Simulation summary

DFT-r2SCAN gives Sn2MgDy2 [P4/mbm, tetragonal] a density of 7.45 g/cm3 and a density of states at the Fermi level of 0.309 per eV per atom.
DFT-r2SCAN gives Pb3GaInTl [P4/nmm, tetragonal] a density of 9.93 g/cm3, an energy relative to competing phases of 41 meV per atom, a cohesive energy E_c of 2.60 eV/atom and a density of states at the Fermi level of 0.44 per eV per atom.
DFT-r2SCAN predicts that CaGaB2O6H [Pna21, orthorhombic] has a density of 3.22 g/cm3, an energy relative to competing phases of 33 meV per atom and a cohesive energy E_c of 5.80 eV/atom.
DFT-r2SCAN predicts that A15 SnTa3 has a density of 14.82 g/cm3, an energy relative to competing phases of 0 meV per atom, a cohesive energy E_c of 6.87 eV/atom and a density of states at the Fermi level of 1.21 per eV per atom.